Calculations on Ag2ZnSiO4 in Pc with r2SCAN yield a powder d of 9.45 pm/V, a largest d with pump and harmonic polarised alike of 22.2 pm/V and a Miller ratio of 0.335 pm/V.
With r2SCAN, we obtain for BaSrMg2F8 in I-4 a powder d of 0.02 pm/V, a largest d with pump and harmonic polarised alike of 0.03 pm/V and a Miller ratio of 0.017 pm/V.